Task: estimate the r²SCAN result for InNTi₂ MAX phase (-1.5% biaxial strain in the (0001) plane).
Answer: ε⊥ (normal to the (0001) plane) 1.125 %

Task: estimate the LDA result for KInCl3 [R-3].
Answer: E_f -1.7 eV atom⁻¹

Task: estimate the PBEsol result for LaCdIn2Al4 [P4/mmm] (+3% uniaxial strain along [110], other dimensions held).
Answer: near-Fermi-level density of states (DOS, window half-width ≈ 0.2 eV) 0.376 states/eV per atom, strain-induced change in total energy 4.339 meV/atom and uniaxial normal stress (compression negative) 2.050 GPa

Q: What does r2SCAN+SOC give for Hf6CN2 [P-31m] (-1% biaxial strain in the (10-10) plane)?
A: The near-Fermi-level density of states (DOS, window half-width ≈ 0.2 eV) is 0.780 states/eV per atom, the strain-induced change in total energy is 4.064 meV/atom and the mean biaxial stress (tension positive) is -4.212 GPa.

Q: What does PBEsol give for AlGaSe₂ [I4/mcm, #140] (+1% biaxial strain in the (001) plane)?
A: The strain-induced change in total energy is 0.803 meV/atom and the mean biaxial stress (tension positive) is 0.655 GPa.

Task: estimate the PBEsol result for BaGeS₄Zn [P2₁/m, #11].
Answer: E_f -1.0 eV atom⁻¹

Task: estimate the PBEsol result for chalcopyrite CdSnP2 [I-42d] (-2% biaxial strain in the (100) plane).
Answer: computed minimum direct band gap 0.390 eV
As measured, unstrained CdSnP2 (chalcopyrite, I-42d) has a band gap of 1.17 eV.

Q: What does SCAN give for BGaN₂ [P3m1, #156] (-2% biaxial strain in the (0001) plane)?
A: The electron band mass is 0.37 m_e.

Task: estimate the r2SCAN+rVV10 result for Pt₂Se₁₀Sn₂Ti [P3m1, #156] (+2.4% uniaxial strain along [1-100]).
Answer: lattice constant a 3.804 Å, c 28.69 Å, density ρ 6.868 g/cm3, mean nearest-neighbor separation 2.604 Å, shortest Sn–X distance (X in the first shell) 2.691 Å and longest center-to-vertex distance in the Sn coordination polyhedron 2.725 Å

Task: estimate the PBEsol result for Cu5RuAl6 [Cmmm].
Answer: elastic Debye temperature θD 437.5 K

Q: What does r²SCAN give for CrFe₂MnZr₂ [Cmcm, #63] (remark: doubtful)?
A: The E_f is -0.1 eV atom⁻¹.

Q: What does PET-MAD-S 1.6 (machine-learned potential) give for Te₅Tl₂ [C2/m, #12] (remark: without LO-TO splitting)?
A: The highest-frequency Γ mode without LO–TO splitting is 144 cm^-1.

Task: estimate the r2SCAN+D3(BJ) result for C18H10Te4 [P-1].
Answer: density ρ 2.945 g/cm3, mean nearest-neighbor separation 1.286 Å, lattice constant a 7.000 Å, length of lattice vector b 7.434 Å, c 8.798 Å and mean first-shell distance ⟨R⟩ for the Te site 2.065 Å

Task: estimate the MS1 result for Cu₂NiTi [P4/nmm, #129].
Answer: V/N 12 Å³ per atom

Q: What does PET-OMat-S (machine-learned potential) give for GdGePt₃ [P4mm, #99] (on the lattice of ScPt3Ge)?
A: The elastic modulus C44 is 54.76 GPa, the VRH Poisson's ratio is 0.221, the speed of sound (longitudinal, polycrystalline) is 3.311 km s⁻¹, the polycrystalline transverse sound velocity is 1.982 km s⁻¹ and the elastic Debye temperature θD is 246.2 K.

Task: estimate the vdW-DF2 result for carbon diselenide [P6₃/mmc, #194].
Answer: E_f 1.6 eV atom⁻¹